Simulation summary

double perovskite MoMgBa₂O₆; r2SCAN+rVV10; ΔHf -2.96 eV/atom
LuHgPb in P63/mmc; r2SCAN meta-GGA; ΔHf -0.24 eV/atom
Be2Mg3Se2Te3 in R3m; SCAN (remark: doubtful: it includes the strain energy of another functional's geometry); ΔHf -0.82 eV/atom
ordered Bi₄Se₀.₅S₂.₅ in C2/m; vdW-DF-C09 (remark: doubtful: it includes the strain energy of another functional's geometry); ΔHf -0.36 eV/atom
Fe2PtAl3 in P4/mmm; LAK (remark: doubtful: it includes the strain energy of another functional's geometry); ΔHf -0.26 eV/atom
Ag₃NiCo₂ in P3m1; DFT-LDA (remark: doubtful: it includes the strain energy of another functional's geometry); ΔHf 0.34 eV/atom
InZnTm in P6₃/mmc; r2SCAN meta-GGA; ΔHf -0.44 eV/atom
RuTiTaO6 in P42nm; DFT (PBEsol); ΔHf -2.41 eV/atom
PtCo₃ in I4/mmm; MACE-MPA-0 (machine-learned potential); ΔHf -0.06 eV/atom
Co₂Cr in Pnma; vdW-DF (remark: doubtful: it includes the strain energy of another functional's geometry); ΔHf 0.09 eV/atom
InAlSe₃ in R3m; rev-vdW-DF2; ΔHf -0.64 eV/atom
ordered Hf₀.₂Zr₀.₈N in I4/mmm; LAK (remark: doubtful: it includes the strain energy of another functional's geometry); ΔHf -1.82 eV/atom
ordered HgAs₀.₇₅P₁.₂₅ in P1; HSE06 hybrid DFT; ΔHf 0.00 eV/atom
TiPtGeSi in P4mm; r2SCAN meta-GGA; ΔHf -0.43 eV/atom
Ti₃HfSiC₂ in Cmcm; DFT (PBEsol); ΔHf -0.86 eV/atom
Ag₂Mn₂AsS₆ in C2/c; MACE-MPA-0 (machine-learned potential); ΔHf -0.30 eV/atom
InAl5NAs5 in P3m1; SevenNet-0 (machine-learned potential); ΔHf -0.29 eV/atom
BaHg2Bi4 in Cmmm; r2SCAN+D3(BJ); ΔHf -0.27 eV/atom
potassium hexafluoroantimonate (KSbF₆) in Fm-3m; SevenNet-0 (machine-learned potential); ΔHf -2.54 eV/atom
Rh₄FeZr in F-43m; r2SCAN meta-GGA; ΔHf -0.25 eV/atom
MgRh2Zn3Si2 in P3m1; TPSS (remark: doubtful: it includes the strain energy of another functional's geometry); ΔHf -0.44 eV/atom
Hf₂MgN in R-3m, started as C2/m; DFT (PBEsol); ΔHf -0.97 eV/atom
TaZrSTe₃ in P3m1; MS-PBEl (remark: doubtful: it includes the strain energy of another functional's geometry); ΔHf -0.68 eV/atom
Sn₄AuNi in P4/mmm; PET-OMat-S (machine-learned potential); ΔHf -0.13 eV/atom
AlInPSb in P-4m2; mBEEF; ΔHf -0.31 eV/atom
Sc2Co3Fe in P63/mmc; SevenNet-l3i5 (machine-learned potential); ΔHf -0.39 eV/atom
cubic NbSrO₃; DFT (PBEsol); ΔHf -2.93 eV/atom
LaCsTe₂ in P6₃/mmc; r2SCAN meta-GGA; ΔHf -1.78 eV/atom
Pd₃P₂O₈ in P-1; DFT-LDA (remark: doubtful: it includes the strain energy of another functional's geometry); ΔHf -1.57 eV/atom
Sn₄SSeTe₂ in P4/mmm; SevenNet-l3i5 (machine-learned potential); ΔHf -0.31 eV/atom
RuHf₃Ba₄O₁₂ in P4/mmm; BEEF-vdW (remark: doubtful: it includes the strain energy of another functional's geometry); ΔHf -3.06 eV/atom
Nb₂ScLuSi₂ in Ima2; r2SCAN meta-GGA; ΔHf -0.69 eV/atom